DFT results

MgHgP₂O₇ [P1̄, No. 2] was studied in DFT-HSE06, where its theoretical bandgap equals 3.91 eV. Within DFT-r2SCAN, Zr2WPt [P4/mmm] is found to have a volume-specific absorption cross-section σ_abs/V of a small sphere in H₂O (400–700 nm) of 12 μm²/μm³ and a volume-specific absorption cross-section σ_abs/V of a small sphere in H₂O (700–1350 nm) of 4.4 μm²/μm³. PtAgAu₄ intermetallic [Cmmm, No. 65] was studied in DFT-r2SCAN, where its theoretical band gap with SOC equals 0.00 eV. Within DFT-r2SCAN, YMgCo intermetallic [Cmcm, No. 63] is found to have an elastic modulus c11 of 78.1 GPa, an elastic modulus c12 of 43.4 GPa, an elastic modulus c13 of 49.6 GPa, an elastic modulus c22 of 70.3 GPa, an elastic modulus c23 of 29.3 GPa and an elastic modulus c33 of 93.2 GPa.